crystal  symmetry  system  functional  remark  result  experiment
rhombohedral Sr$_2$SCl$_2$  R-3m  -  HSE06+D3(BJ)  -  theoretical VBM–CBM gap 4.88 eV  -
Zr5Al  Cmmm  on the lattice of Zr5In  DFT-HSE06  -  theoretical VBM–CBM gap 0.00 eV  -
hexagonal HfTi$_2$  P-62m  -  DFT-r2SCAN  -  volume per atom 19.0 Å3/atom  -
trigonal AgAlTe$_2$  P3m1  -  DFT-HSE06  -  theoretical VBM–CBM gap 0.53 eV  AgAlTe2 (I-42d): band gap = 2.27 eV
trigonal GeAs$_4$STe$_6$  P-3m1  at the lattice parameters of GeSb$_4$STe$_6$  rVV10  without LO-TO splitting  highest-frequency Γ mode without LO–TO splitting 190 cm⁻¹  -
tetragonal K$_2$CdO$_2$  I4/mmm  -  PET-OMat-S (machine-learned potential)  without LO-TO splitting  highest-frequency Γ mode without LO–TO splitting 603 cm⁻¹  -
tetragonal TiRuAu$_2$  P4/mmm  -  MACE-MPA-0 (machine-learned potential)  -  volume per atom 16.0 Å3/atom  -
tetragonal HfZrO$_4$  P-4m2  at a pressure of 2.5 GPa  HSE06+BSE  -  binding energy of the lowest Q = 0 exciton 0.412 eV; E$_X$ (lowest bright state) 5.395 eV; n(589 nm) with excitonic effects 2.326  -
tetragonal RuSn$_2$  I4/mcm  biaxial ε$_∥$ = +1%, (110) plane  WC  -  DOS within ~0.2 eV of E$_F$ 0.654 states/eV per atom  -
tetragonal Si$_3$Ni$_2$  I4/mmm  -  BEEF-vdW  -  volume per atom 12.3 Å3/atom  -
tetragonal ZrMoSi$_6$  P4/mmm  -  PBEsol+DMFT  -  highest long-lived on-site d-electron moment in the paramagnetic (PM) phase 0.261 Bohr magnetons; largest equal-time local magnetic moment of any d shell 1.726 Bohr magnetons; quasi-particle mass in units of the bare band mass 1.113  -
1T-WS$_2$  -  -  vdW-DF2  -  DOS within ~0.4 eV of E$_F$ 0.518 states/eV per atom; frequency of the highest optical mode at Γ in the computed cell 347.6 cm⁻¹  -
triclinic PdAu$_4$In  P-1  -  optB88-vdW  -  theoretical VBM–CBM gap 0.00 eV  -
orthorhombic Al$_4$PAsSb$_2$  Amm2  -  DFT-PBEsol  doubtful  ε(0) 12.6  -
tetragonal Co$_4$Ni  I4/m  -  DFT-r2SCAN  -  magnetic moment 1.62 Bohr magnetons per atom  -
monoclinic FrRbAg$_2$Te$_2$  C2/m  -  DFT-PBEsol  -  volume per atom 35.2 Å3/atom  -
monoclinic Y$_2$H$_2$O$_2$SeS  Pm  -  SevenNet-0 (machine-learned potential)  -  compression modulus 53 GPa  -
trigonal Al$_3$P$_2$As  P3m1  -  DFT-HSE06  -  theoretical minimum direct band gap 3.288 eV  -
orthorhombic Sr$_3$CaS$_2$O$_2$  Cmmm  -  r2SCAN+D3(BJ)-ATM  -  heat of formation -2.52 eV atom⁻¹  -
ZrAuCuIn  F-43m  -  PET-MAD-S 1.6 (machine-learned potential)  without LO-TO splitting  highest-frequency Γ mode without LO–TO splitting 159 cm⁻¹  -
trigonal MgCd$_3$S$_2$Te$_2$  P3m1  -  DFT-r2SCAN  -  frequency of the lowest Γ-point optical mode (negative values denote imaginary frequencies) 25.53 cm⁻¹  -
Pb3SSeTe  P3m1, trigonal  -  PET-OMat-S (machine-learned potential)  -  Voigt–Reuss–Hill shear modulus 21.32 GPa; Hill-averaged Young's modulus 54.84 GPa; isotropic Poisson ratio (VRH) 0.286; longitudinal wave speed c$_L$ in a polycrystal 3.030 km s⁻¹; S-wave velocity of the polycrystalline material 1.658 km s⁻¹; Debye temperature derived from elastic moduli 175.8 K  -
orthorhombic Hf$_4$NiZn  Cmmm  -  HISS  -  volume per atom 18.9 Å3/atom  -
trigonal SrLa$_2$Se$_3$  P-3m1  -  DFT-r2SCAN  -  heat of formation -2.28 eV atom⁻¹  -
TaGe  P-6m2  -  DFT-r2SCAN  -  volume per atom 16.8 Å3/atom  -
orthorhombic AuSn$_2$  Pnnm  biaxial ε$_∥$ = +3%, (010) plane  LDA (VWN)  -  DOS within ~0.2 eV of E$_F$ 0.475 states/eV per atom  -
InSiO3  P-31m  -  DFT-PBEsol  -  volume per atom 13.6 Å3/atom  -
orthorhombic LaY$_2$C$_3$O$_9$F$_3$  Amm2  -  DFT-r2SCAN  -  volume per atom 11.4 Å3/atom  -
cubic In$_4$BiSb$_3$  P-43m  [001] axis strained uniaxially by +2.4%  optB88-vdW  -  volume per atom 38.3 Å3/atom  -
tetragonal YAsV$_2$O$_8$  I-4m2  -  DFT-HSE06  -  theoretical VBM–CBM gap 3.93 eV  -
hexagonal SrCu$_2$  P6/mmm  -  BEEF-vdW  -  orientationally averaged ρλ figure of merit 15.50 10⁻¹⁶ Ω m²; basal-plane resistivity scaling figure of merit (ρ$_{0λ}$) 13.68 10⁻¹⁶ Ω m²; product of resistivity and electron mean free path along the c direction 21.13 10⁻¹⁶ Ω m²; isotropic Poisson ratio (VRH) 0.279; longitudinal wave speed c$_L$ in a polycrystal 3.651 km s⁻¹; S-wave velocity of the polycrystalline material 2.023 km s⁻¹  -
cubic V$_6$AlGa  Pm-3  at the lattice parameters of V$_6$AlSn  DFT-r2SCAN  -  magnetic moment 0.46 Bohr magnetons per atom  -